crystal & case & functional & remark & shortest bond from adsorbate C to surface In [Å] & shortest bond from adsorbate C to surface O [Å] & shortest hydrogen bond (O-H···F, from the surface's H to the acceptor) [Å] & largest change in C-C bond length on adsorption [Å] & largest change in C-F bond length on adsorption [Å] \\
\hline
hexafluorobutadiene adsorbed on hydroxylated bixbyite In2O3(111), with 3.4 bridging OH per nm² & coverage 0.56 per nm², intact & r2SCAN+rVV10 & electrons probably enter the slab's conduction band, so it's sensitive to the cell and method; a lower structure may have been missed; a bond of the surface opens & 2.23 & 1.33 & 2.05 & 0.243 & 0.131 \\